Computed values

| Formula | System | Functional | Closest C-W separation at the solute atom [angstrom] | Bader charge on the C solute atom [e] | Voronoi atomic volume of segregated C [Å3] |
|---|---|---|---|---|---|
| C-doped Σ5 (210)[001] symmetric tilt grain boundary of bcc W | most stable site, solute coverage of 1 atom per 0.90 nm² | r2SCAN | 2.11 | -1.72 | 10.1 |